Computed values

Sc3B (P-6m2)
functional: DFT-r2SCAN
remark: the magnetic order is undecided
maximum local moment m<sub>max</sub>: 0.46 Bohr magnetons
magnetization: 0.25 T
magnitude of the spin polarization at the Fermi level: 11 %
energy of the lowest non-ferromagnetic order relative to the ferromagnetic state: 0.0 meV per magnetic atom

IrAlMgKO<sub>6</sub> (No. 149)
functional: r²SCAN+rVV10
remark: the magnetic order is undecided
maximum local moment m<sub>max</sub>: 1.16 Bohr magnetons
magnetization: 0.00 T

Ag5Fe3F14 (R-3m)
functional: DFT-HSE06
remark: the magnetic order is undecided
maximum local moment m<sub>max</sub>: 4.07 Bohr magnetons
magnetization: 0.00 T
energy of the lowest non-ferromagnetic order relative to the ferromagnetic state: -50 meV per magnetic atom
measured: Ag5Fe3F14 (phase not stated): saturation moment per atom 0.226 μB (powder, extrapolated to 0 K)

Cr2RuSb6 (Pbca)
functional: r²SCAN+rVV10
maximum local moment m<sub>max</sub>: 3.27 Bohr magnetons
magnetization: 0.35 T
magnitude of the spin polarization at the Fermi level: 13 %
energy of the lowest non-ferromagnetic order relative to the ferromagnetic state: 6 meV per magnetic atom

CuOHBr (No. 61)
functional: r²SCAN+rVV10
maximum local moment m<sub>max</sub>: 0.61 Bohr magnetons
magnetization: 0.00 T
energy of the lowest non-ferromagnetic order relative to the ferromagnetic state: -21 meV per magnetic atom

LiNdCu2O4 (P4/mmm)
functional: DFT-r2SCAN
remark: 4f moments left out
maximum local moment m<sub>max</sub>: 0.47 Bohr magnetons
magnetization: 0.00 T
energy of the lowest non-ferromagnetic order relative to the ferromagnetic state: -43 meV per magnetic atom

CoO (cobalt(II) oxide) (No. 12)
functional: r²SCAN+U
maximum local moment m<sub>max</sub>: 2.58 Bohr magnetons
magnetization: 0.00 T
energy of the lowest non-ferromagnetic order relative to the ferromagnetic state: -56 meV per magnetic atom
measured: CoO (Fm-3m): ordered moment 3.8 μB (for Co, bulk)

In<sub>5</sub>V<sub>3</sub>Sr (No. 2)
functional: DFT-r2SCAN
maximum local moment m<sub>max</sub>: 1.19 Bohr magnetons
magnetization: 0.00 T
magnitude of the spin polarization at the Fermi level: 0.00 %